Simulation summary

| Compound | Case | Theory | Remark | Dopant or impurity segregation energy, bulk Cu substitutional site as zero (negative if trapped) [eV] |
|---|---|---|---|---|
| Mn-doped Σ13 (510)[001] symmetric tilt grain boundary in fcc Cu | solute replacing Cu at 1.9 Å from the GB plane, coverage of 1 atom per 0.98 nm² | r2SCAN meta-GGA | this method missed its lab check | -0.07 |